compound & case & method & Bader net atomic charge of the reacting W at the saddle point [e] & Bader net atomic charge of the reacting O at the saddle point [e] & Bader net atomic charge of the reacting Hf at the saddle point [e] & Bader net atomic charge of the reacting Cl at the saddle point [e] \\
\hline
pristine W(110) & reaction [C4H7O]* + HfCl4 → Cl* + [C4H7O]HfCl3* at a full inhibitor layer of butanoic acid (bound by nPrCOOH → C4H7O* + O* + ½ H2; 4.0 per nm²), slab cell with a surface area of 1.48 nm² & r2SCAN+rVV10 & 0.78 & -1.16 & 2.42 & -0.56 \\